Compound; Symmetry; Case; Theory; net magnetic moment μ [μB per atom]
SRO327; I4/mmm, No. 139; -; HSE06; 0.3
Ba3IrO6; C2/m; +1.2% biaxial strain in the (010) plane; vdW-DF-cx; 0.3
Co3Si; Cmcm; -; WC; 0.7
Co2Pt2Ni7; C2/m, No. 12; -; r2SCAN; 0.9